DFT results

Formula; System; Method; Remark; IR intensity gain per cell, expressed as a single line of equal peak height [km/mol]
amorphous SiO2 with a surface OH density of 4.1 nm⁻²; gain peak (mostly the skeletal bend at C bonded to two C and Si) in the infrared difference spectrum (after less before, reacting groups only, field normal to the surface, 20 cm-1 line width) of the step O-H* + SiPh(OMe)3 → O-SiPh(OMe)2* + MeOH, simulation cell of 1.5 nm²; r2SCAN+rVV10; "not checked against measurements; one small patch, and a learned potential made the glass; the product may have lower forms"; 14